InGaZnO4 (amorphous, low density, 4.75 g/cm³), O vacancy holding one H (charge 0; as H on metal; the missing O was bonded to 3 In; nearest metals In at 2.2 Å, In at 2.3 Å, In at 2.4 Å, Zn at 3.2 Å and In at 3.7 Å) / DFT-r2SCAN (remark: not checked against measurements; a learned potential made the glass; it may ionize in a larger cell; this form is never the stable one in HSE06) / root-mean-square width of the entire electron spin resonance spectrum arising from indium, gallium and hydrogen hyperfine interactions 50.0 mT / rms width of the whole ESR spectrum from In, Ga and H hyperfine coupling with the dominant nucleus omitted 19.0 mT / spin participation ratio (as a fraction of a cell of about 170 atoms) 0.034